{"formula": "trigonal Au1 Bi3 Cu2", "sg": "P-3m1", "case": "substitutional lithium on the copper site (next to 2 Au and 6 Bi), 25% Li", "xc": "DFT-PBEsol", "mean density of states in a window of roughly ±0.4 eV centred on EF [states/eV per atom]": 0.441}
{"formula": "TaCrAlC", "sg": "P-3m1", "case": "Ti substituting for Ta, 25% Ti", "xc": "MS2", "remark": "doubtful: the average over energy may be far from the value at the Fermi level itself, and can even change the other way", "mean density of states in a window of roughly ±0.4 eV centred on EF [states/eV per atom]": 0.453}
{"formula": "cubic Co1 Ni3 Si8", "sg": "Pm-3m", "xc": "DFT-PBE", "mean density of states in a window of roughly ±0.4 eV centred on EF [states/eV per atom]": 0.195}
{"formula": "orthorhombic Bi1 In2 Ni6 Sb1", "sg": "Pmm2", "case": "substitutional manganese on the nickel site (next to 1 Bi, 2 In, 6 Ni and 2 Sb), 16.7% Mn", "xc": "DFT-PBEsol", "mean density of states in a window of roughly ±0.4 eV centred on EF [states/eV per atom]": 0.718, "spin polarization ratio near the Fermi energy [%]": -15.23, "total magnetic moment per cell [μ_B]": 3.052, "largest local spin magnetic moment μ_spin [μ_B]": 2.346}
{"formula": "tetragonal Au2 Mg1", "sg": "I4/mmm", "case": "substitutional zinc on the magnesium site, 20% Zn", "xc": "DFT-r2SCAN", "mean density of states in a window of roughly ±0.4 eV centred on EF [states/eV per atom]": 0.273}
{"formula": "IrPt2Ni5Si4", "sg": "P3m1", "xc": "MS2", "mean density of states in a window of roughly ±0.4 eV centred on EF [states/eV per atom]": 0.436}
{"formula": "cubic Laves phase CaRh2", "case": "neutral rhodium vacancy, 24-atom cell", "xc": "WC", "mean density of states in a window of roughly ±0.4 eV centred on EF [states/eV per atom]": 0.947}
{"formula": "R8 germanium", "case": "neutral carbon in an interstitial position, 32-atom cell", "xc": "DFT-r2SCAN", "mean density of states in a window of roughly ±0.4 eV centred on EF [states/eV per atom]": 0.157}
{"formula": "rhombohedral Cd1 Ge2 Sn1 Te2", "sg": "R3m", "case": "neutral tellurium vacancy (next to 3 Sn), 24-atom cell", "xc": "rev-vdW-DF2", "mean density of states in a window of roughly ±0.4 eV centred on EF [states/eV per atom]": 0.485}
{"formula": "tetragonal C1 Ge2 Si3", "sg": "I-4m2", "xc": "DFT-PBEsol", "mean density of states in a window of roughly ±0.4 eV centred on EF [states/eV per atom]": 0.133}
{"formula": "orthorhombic C1 Hf2 Si1", "sg": "Imm2", "xc": "DFT-PBEsol", "mean density of states in a window of roughly ±0.4 eV centred on EF [states/eV per atom]": 0.652}
{"formula": "hexagonal La1 Ru6 Si4 Y1", "sg": "P6/mmm", "xc": "revTPSS", "mean density of states in a window of roughly ±0.4 eV centred on EF [states/eV per atom]": 0.813}
{"formula": "rhombohedral C2 Cr1 Ti1", "sg": "R-3m", "case": "substitutional hafnium on the titanium site, 1 in 7", "xc": "DFT-PBEsol", "mean density of states in a window of roughly ±0.4 eV centred on EF [states/eV per atom]": 0.511, "spin polarization ratio near the Fermi energy [%]": 6.23, "total magnetic moment per cell [μ_B]": 1.316, "largest local spin magnetic moment μ_spin [μ_B]": 0.429}
{"formula": "monoclinic Ge2 Si2 Ta1 Ti1", "sg": "C2", "case": "substitutional indium on the silicon site (10-fold site), 25% In", "xc": "optB88-vdW", "mean density of states in a window of roughly ±0.4 eV centred on EF [states/eV per atom]": 0.315}
{"formula": "trigonal Ge1 Si1 Sn1", "sg": "P3m1", "xc": "optB88-vdW", "mean density of states in a window of roughly ±0.4 eV centred on EF [states/eV per atom]": 0.070}
{"formula": "tetragonal As1 Ni1 Rh1", "sg": "P4/nmm", "case": "substitutional zinc on the arsenic site, 25% Zn", "xc": "rev-vdW-DF2", "remark": "doubtful", "mean density of states in a window of roughly ±0.4 eV centred on EF [states/eV per atom]": 0.638}
{"formula": "rhombohedral C1 Nb2 O1", "sg": "R-3m", "case": "neutral niobium vacancy, 28-atom cell", "xc": "DFT (LDA)", "mean density of states in a window of roughly ±0.4 eV centred on EF [states/eV per atom]": 0.316}
{"formula": "rhombohedral Al1 B1 Sb2", "sg": "R3m", "case": "substitutional mercury on the aluminum site, 1 in 7", "xc": "DFT-PBEsol", "mean density of states in a window of roughly ±0.4 eV centred on EF [states/eV per atom]": 0.162}
{"formula": "trigonal Al1 In1 N1 Sb1", "sg": "P3m1", "case": "neutral aluminum vacancy, 36-atom cell", "xc": "DFT-PBE", "mean density of states in a window of roughly ±0.4 eV centred on EF [states/eV per atom]": 0.216}
{"formula": "rhombohedral C1 Se1 Zr2", "sg": "R-3m", "case": "substitutional hafnium on the zirconium site, 1 in 14", "xc": "DFT-PBE", "remark": "doubtful", "mean density of states in a window of roughly ±0.4 eV centred on EF [states/eV per atom]": 0.312}
{"formula": "cubic Ge4 Si1 Sn3", "sg": "P-43m", "xc": "DFT (LDA)", "mean density of states in a window of roughly ±0.4 eV centred on EF [states/eV per atom]": 0.082}
{"formula": "tetragonal niobium monocarbide", "sg": "I4/mmm", "case": "neutral carbon vacancy, under +1.6% of biaxial strain in the (001) plane, 32-atom cell", "xc": "DFT-PBEsol", "mean density of states in a window of roughly ±0.4 eV centred on EF [states/eV per atom]": 0.377}
{"formula": "WTiO4", "sg": "Imm2", "case": "Al substituting for Ti, 1 in 4", "xc": "r²SCAN+SOC", "mean density of states in a window of roughly ±0.4 eV centred on EF [states/eV per atom]": 0.522}
{"formula": "orthorhombic Al1 Hf2 Zr1", "sg": "Pmm2", "xc": "DFT-PBE", "mean density of states in a window of roughly ±0.4 eV centred on EF [states/eV per atom]": 0.940}